Calculated properties

HSE03 gives BaCaTi2O6 (Pmm2) (+4.5% uniaxial strain along [010]) a theoretical band-gap energy of 3.00 eV.

optB88-vdW predicts that Al5In3P2As2Sb4 (Cm, No. 8) (-0.8% biaxial strain in the (010) plane) has a theoretical band-gap energy of 0.55 eV.

LDA gives MgAg2Al (Fm-3m, No. 225) a theoretical band-gap energy of 0.00 eV.

PBE+D3(BJ) predicts that SbGa2N2As (I-4m2, No. 119) has a theoretical band-gap energy of 0.00 eV.